First-principles data

Task: estimate the r2SCAN result for YScSi4CN6 in P63mc.
Answer: m* of holes parallel to the (001) plane 0.54 mₑ and c-axis hole effective mass 4.0 mₑ

Task: estimate the r2SCAN result for MgGa2TeS6 in C2/c, no. 15.
Answer: hole effective mass along a direction 7° from [101] 0.53 mₑ, effective hole mass along a direction tilted 24° from the c axis 3.7 mₑ and hole mass along the b-axis 5.8 mₑ

Q: What does r2SCAN+rVV10 give for Cs2TaCl4F2 in C2/m, no. 12?
A: The hole mass along the b-axis is 35 mₑ.

Q: What does r2SCAN give for BaSrHfZrO6 in P21?
A: The effective hole mass along a direction tilted 3° from the c axis is 2.9 mₑ, the hole mass along the b-axis is 3.0 mₑ and the effective mass of holes at 3° to the bc-plane normal is 3.0 mₑ.

Task: estimate the r2SCAN result for SrBe(OH)4 in I41/acd, no. 142.
Answer: m* of holes parallel to the (001) plane 9.1 mₑ and c-axis hole effective mass 1.4 mₑ

Q: What does r2SCAN+U give for Sr2CoScO5 in P21, no. 4?
A: The effective mass of holes at 11° to the bc-plane normal is 6.4 mₑ, the effective hole mass along a direction tilted 11° from the c axis is 11 mₑ and the hole mass along the b-axis is 20 mₑ.

Q: What does r2SCAN+rVV10 give for C17H14N4OS in P-1, no. 2?
A: The hole effective mass along a direction 3° from [111] is 1.5 mₑ, the hole effective mass along a direction 15° from [1−11] is 4.3 mₑ and the hole effective mass along a direction 15° from [10−1] is 41 mₑ.

Task: estimate the r2SCAN result for GdCuOSe in P4/nmm.
Answer: m* of holes parallel to the (001) plane 0.63 mₑ and c-axis hole effective mass 3.1 mₑ

Q: What does r2SCAN give for ErMoO4Br in P-1, no. 2?
A: The effective mass of holes in the a direction is 0.38 mₑ.

Q: What does r2SCAN give for AgCuZnF6 in P-31c, no. 163?
A: The m* of holes parallel to the (001) plane is 3.7 mₑ and the c-axis hole effective mass is 3.0 mₑ.

Task: estimate the r2SCAN result for Ba3Ho4O9 in R32, no. 155.
Answer: m* of holes parallel to the (001) plane 5.0 mₑ and c-axis hole effective mass 1.9 mₑ

Task: estimate the r2SCAN+U result for Mn3NpO6F2 in C2/m, no. 12.
Answer: hole mass along the b-axis 1.7 mₑ, effective hole mass along a direction tilted 7° from the c axis 2.7 mₑ and effective mass of holes at 7° to the bc-plane normal 12 mₑ

Task: estimate the r2SCAN result for Ba2Cu2AlF12 in P-1, no. 2.
Answer: effective mass of holes in the a direction 5.3 mₑ

Task: estimate the r2SCAN result for SrBi2Al2O7 in R32, no. 155.
Answer: m* of holes parallel to the (001) plane 17 mₑ and c-axis hole effective mass 8.3 mₑ

Task: estimate the r2SCAN result for Nd4Cu(TeO3)5Cl3 in C2, no. 5.
Answer: hole mass along the b-axis 6.7 mₑ

Q: What does r2SCAN give for Pm2NpN4 in Pbam, no. 55?
A: The effective mass of holes in the a direction is 5.2 mₑ and the hole mass along the b-axis is 6.1 mₑ.

Q: What does r2SCAN give for La3BiO7 in Cmcm, no. 63?
A: The hole mass along the b-axis is 1.3 mₑ, the effective mass of holes in the a direction is 2.3 mₑ and the c-axis hole effective mass is 6.9 mₑ.

Task: estimate the r2SCAN result for KCaLaH6 in P-6.
Answer: m* of holes parallel to the (001) plane 5.5 mₑ and c-axis hole effective mass 0.72 mₑ

Task: estimate the r2SCAN result for Cu5PS4Cl2 in Amm2, no. 38.
Answer: effective mass of holes in the a direction 1.8 mₑ, c-axis hole effective mass 1.9 mₑ and hole mass along the b-axis 2.9 mₑ

Task: estimate the r2SCAN+U result for Cs4FeO4 in P21/c, no. 14.
Answer: c-axis hole effective mass 35 mₑ

Task: estimate the r2SCAN+rVV10 result for Rb3USb3Se8 in R-3m, no. 166.
Answer: m* of holes parallel to the (001) plane 2.1 mₑ and c-axis hole effective mass 46 mₑ

Q: What does r2SCAN give for LiMgPaS4 in Imma, no. 74?
A: The c-axis hole effective mass is 1.1 mₑ, the effective mass of holes in the a direction is 1.9 mₑ and the hole mass along the b-axis is 3.1 mₑ.

Q: What does r2SCAN give for Ca2Ru7O18 in P-1, no. 2?
A: The effective hole mass along a direction tilted 44° from the normal to the a–b plane is 2.0 mₑ, the effective hole mass along a direction tilted 48° from the normal to the a–b plane is 14 mₑ and the effective mass of holes at 27° to the bc-plane normal is 28 mₑ.

Task: estimate the r2SCAN result for Ca2Te3O8 in P-1, no. 2.
Answer: hole effective mass along a direction 14° from [110] 1.5 mₑ, hole effective mass along a direction 17° from [1−11] 2.5 mₑ and hole effective mass along a direction 22° from [10−1] 19 mₑ